Simulation summary

Q: What does hybrid DFT (HSE06) give for a fluorine atom occupying an oxygen lattice site (site 1 of 2) in Na5InO4 (space group Pmmn) (1 in 16) (remark: doubtful: it includes the strain energy of another functional's geometry)?
A: The energy of substitution is -0.42 eV.

Q: What does SevenNet-l3i5 (machine-learned potential) give for a titanium atom occupying a molybdenum lattice site in A15 Mo3Al (space group Pm-3n) (1 in 24)?
A: The energy of substitution is -0.39 eV.

Q: What does SCAN+rVV10 give for a tin atom occupying a germanium lattice site in Pd7Ge (space group Fm-3m) (1 in 4) (remark: doubtful: it includes the strain energy of another functional's geometry)?
A: The energy of substitution is -0.45 eV.

Task: estimate the r2SCAN+D3(BJ) result for an antimony atom occupying a sulfur lattice site in MoSTe (space group Pnma) (1 in 8).
Answer: energy of substitution 2.49 eV

Q: What does DFT (r2SCAN) give for a lithium atom occupying a gallium lattice site (site 2 of 3) in Ba2Pt3PdGa4 (space group C222) (1 in 12)?
A: The energy of substitution is 0.28 eV.

Q: What does DFT (r2SCAN) give for a silver atom occupying a magnesium lattice site in SrMg2AuGa (space group I4mm) (1 in 10)?
A: The energy of substitution is 0.26 eV.

Q: What does hybrid DFT (HSE06) give for a magnesium atom occupying a nickel lattice site in PdNiGe (space group P4/nmm) (1 in 8)?
A: The energy of substitution is 1.75 eV.

Q: What does BEEF-vdW give for a cadmium atom occupying a tantalum lattice site (site 1 of 2) in 4Hc-TaSe2 (1 in 12) (remark: doubtful: it includes the strain energy of another functional's geometry)?
A: The energy of substitution is 2.91 eV.

Task: estimate the DFT (r2SCAN) result for Au substituting for Ag in Ag2HgSe2 (space group P-1) (1 in 14).
Answer: energy of substitution 0.00 eV

Task: estimate the DFT (PBEsol) result for In substituting for Ge (site 4 of 4) in Sn5Ge7 (space group P-4m2) (1 in 14).
Answer: energy of substitution 0.35 eV

Q: What does DFT (PBEsol) give for a zinc atom occupying a palladium lattice site in Pd2Cu2Sn (space group C2/m) (1 in 12)?
A: The energy of substitution is 0.48 eV.

Q: What does MACE-MPA-0 (machine-learned potential) give for a sodium atom occupying a platinum lattice site in LT-TiPtGe (1 in 8)?
A: The energy of substitution is 5.45 eV.

Task: estimate the DFT (r2SCAN) result for S substituting for Se (next to 2 Ca and 4 La) in CaLa3Se4 (space group Cmmm) (1 in 16).
Answer: energy of substitution -0.30 eV

Task: estimate the DFT (r2SCAN) result for a cobalt atom occupying a platinum lattice site (4-fold site) in Ca2TiPt3Si4 (space group C222) (1 in 9).
Answer: energy of substitution 2.21 eV

Q: What does DFT (r2SCAN) give for a zinc atom occupying a copper lattice site (site 1 of 3) in Cu5In (space group Cmmm) (1 in 30)?
A: The energy of substitution is 0.00 eV.

Task: estimate the DFT (r2SCAN) result for Pb substituting for In in Sc4InAlN6 (space group Pmm2) (1 in 4).
Answer: energy of substitution 2.99 eV

Q: What does BEEF-vdW give for a tungsten atom occupying a titanium lattice site in Ti2Ga (space group I4/mmm) (1 in 18) (remark: doubtful: it includes the strain energy of another functional's geometry)?
A: The energy of substitution is 0.73 eV.

Q: What does r2SCAN+D3(BJ)-ATM give for P substituting for Te (site 3 of 4) in MgCd5S2Te4 (space group P3m1) (1 in 12) (remark: doubtful: it includes the strain energy of another functional's geometry)?
A: The energy of substitution is 1.52 eV.

Task: estimate the SevenNet-0 (machine-learned potential) result for a tin atom occupying a palladium lattice site (11-fold site) in Pd2Ge (space group P31m) (1 in 18) (remark: doubtful: it relaxed to a cell whose proportions differ from the given one's by over 8%).
Answer: energy of substitution 0.74 eV

Task: estimate the PET-OMat-S (machine-learned potential) result for a gallium atom occupying an indium lattice site in Mg7In (space group Fm-3m) (1 in 8).
Answer: energy of substitution 0.03 eV

Task: estimate the HSE06+D3(BJ) result for a gallium atom occupying a tin lattice site (next to 6 Se) in TaSn2SSe5 (space group P3m1) (1 in 8) (remark: doubtful: it includes the strain energy of another functional's geometry).
Answer: energy of substitution 0.12 eV

Task: estimate the vdW-DF3-opt1 result for Sb substituting for Bi in Pd2AuBi (space group Fm-3m) (1 in 8) (remark: doubtful: it includes the strain energy of another functional's geometry).
Answer: energy of substitution -0.33 eV

Task: estimate the r2SCAN+rVV10 result for a gallium atom occupying a platinum lattice site in Pt3Al (space group Pm-3m) (1 in 24).
Answer: energy of substitution -0.98 eV

Q: What does hybrid DFT (HSE06) give for Se substituting for S in MgAg2GeS4 (space group I-4) (1 in 16)?
A: The energy of substitution is 0.20 eV.

Q: What does DFT-LDA give for Pb substituting for In (next to 2 In and 8 Sb) in In6AsSb5 (space group P4mm) (1 in 12) (remark: doubtful: it includes the strain energy of another functional's geometry)?
A: The energy of substitution is 0.08 eV.

Q: What does DFT (r2SCAN) give for Pb substituting for In (site 2 of 2) in Sc9In3N2 (space group P-3m1) (1 in 6)?
A: The energy of substitution is 0.19 eV.

Q: What does DFT (PBEsol) give for a cesium atom occupying a rubidium lattice site in RbI3 (space group Pnma) (1 in 8)?
A: The energy of substitution is -0.18 eV.

Task: estimate the DFT (PBEsol) result for a zirconium atom occupying a niobium lattice site (next to 4 Nb and 12 V) in Nb3V8Mo (space group P3m1) (1 in 9).
Answer: energy of substitution 0.32 eV

Task: estimate the DFT (PBEsol) result for a silicon atom occupying a tin lattice site (site 1 of 2) in Ni6AuIn3Sn2 (space group Pmm2) (1 in 4).
Answer: energy of substitution 0.04 eV

Task: estimate the mBEEF result for a vanadium atom occupying an aluminum lattice site (11-fold site) in Pt2Al3 (space group P-3m1) (1 in 27).
Answer: energy of substitution 1.49 eV

Task: estimate the rev-vdW-DF2 result for Sn substituting for Al (site 3 of 4) in Al4Hf2ZrC6 (space group R3m) (1 in 16) (remark: doubtful: it includes the strain energy of another functional's geometry).
Answer: energy of substitution 2.62 eV

Task: estimate the TM result for Br substituting for Cl (site 1 of 2) in Na2PbMnCl6 (space group R3) (1 in 24) (remark: doubtful: it includes the strain energy of another functional's geometry).
Answer: energy of substitution 0.33 eV